MnTa19Nb4S16 (space group Pm) | LDA | volume 17.2 Å³ per atom
Rh4Zn3Ge (space group Im-3m) | r²SCAN | calculated band gap 0.00 eV
Be7Si2O11 (space group Pna2_1) | r²SCAN | volume 8.1 Å³ per atom
Mn8Al9Ge7 (space group P4mm) | r²SCAN | formation energy -0.19 eV per atom
FeRhPd6 (space group Fm-3m) | r²SCAN | shear modulus 75 GPa | Young's modulus 199 GPa
K4AgTeS2 (space group C2) | HSE | calculated least direct gap 2.76 eV | calculated band gap with spin-orbit coupling 2.57 eV
OsSbSe (space group P2_1/c) | r²SCAN | electronic permittivity by r2SCAN 16.70
FeWCl5 (space group Ama2) | r²SCAN+U+rVV10 | formation energy -1.05 eV per atom